r²SCAN+rVV10 run on CoCr2Se4 (C2/m), (110) surface, 3.4 Å film finished: vacuum work function = 5.0 eV
WC run on In2Au2Ni3 (R-3m), (0001) facet, 13.3-Å-thick slab finished: vacuum work function = 4.4 eV
TASK run on Pd3S2 (R32), (10-11) surface, 8.7 Å film finished: vacuum work function = 4.5 eV
DFT (LDA) run on InNiBi (F-43m), (110) surface, 9.0 Å film finished: vacuum work function = 4.3 eV
DFT-HSE06 run on CuPd2Ca2 (Fdd2), (1 0 0) facet, 7.2-Å-thick slab finished: vacuum work function = 3.3 eV
DFT-PBEsol run on ScOI, fluorine on the oxygen site (F_O) (site 2 of 2) in a sheet, site fraction 1/8 finished: vacuum work function = 3.6 eV
DFT-r2SCAN run on bct Sn (I4/mmm), (1 0 1) facet, 10.3-Å-thick slab finished: vacuum work function = 4.2 eV [lab value: Sn (I41/amd): work function 4.43 eV (contact potential difference)]
DFT-PBEsol run on In2Ag3Au4, thin film exposing the (001) face, ca. 8 Å thick, in the ordered crystal's own setting finished: vacuum work function = 4.5 eV
HISS run on Fe3PtNi2, (110) film, about 7 Å thick (on the ordered crystal's own axes), with Mn for the outermost Fe (remark: doubtful) finished: vacuum work function = 4.4 eV
TM run on AgBa2, thin film exposing the (100) face, thickness of about 12 Å, with substitution of the outermost Ag by Cd finished: vacuum work function = 2.8 eV
DFT-PBEsol run on ZnCu2Au (Pmmm), (1 1 0) facet, 13.1-Å-thick slab finished: vacuum work function = 5.0 eV
DFT-PBEsol run on CuWTa2, thin film exposing the (110) face, thickness of about 9 Å, with substitution of the outermost Cu by Rh finished: vacuum work function = 4.8 eV
DFT-r2SCAN run on PdNb (C2/m), (1 0 0) facet, 13.6-Å-thick slab finished: vacuum work function = 4.3 eV
DFT-PBEsol run on CaCuBi (P-62m), (10-10) surface, 18.6 Å film finished: vacuum work function = 2.5 eV
DFT-HSE06 run on CuNbTe2 (P2_1/m), (0 0 1) facet, 6.9-Å-thick slab finished: vacuum work function = 4.4 eV
SOGGA run on Ga2AgAu2Sc (P-3m1), (11-20) facet, 6.7-Å-thick slab finished: vacuum work function = 4.6 eV
DFT-HSE06 run on GaZnMg (P-6m2), (11-20) facet, 8.7-Å-thick slab finished: vacuum work function = 4.2 eV
DFT-PBEsol run on CaLaPdAu, (110) film, about 10 Å thick, with Ag for the outermost Au finished: vacuum work function = 2.8 eV
DFT-r2SCAN run on IrTiSr (P4/nmm), (1 0 0) facet, 6.4-Å-thick slab finished: vacuum work function = 3.2 eV
DFT-HSE06 run on Ni2CoV2Si4 (I4mm), (1 0 0) facet, 5.7-Å-thick slab finished: vacuum work function = 4.4 eV
HSE12 run on Ir3Y2LaMg3 (Amm2), (0 1 0) facet, 18.8-Å-thick slab finished: vacuum work function = 2.9 eV
WC run on RuTi, thin film exposing the (110) face, thickness of about 9 Å, with substitution of the outermost Ti by Al finished: vacuum work function = 4.7 eV
rev-vdW-DF2 run on Ag2Pt3, thin film exposing the (0001) face, thickness of about 12 Å, with substitution of the outermost Pt by Cu (remark: doubtful) finished: vacuum work function = 4.9 eV
MGGAC run on PtB (P-3m1), (11-20) facet, 6.1-Å-thick slab finished: vacuum work function = 4.9 eV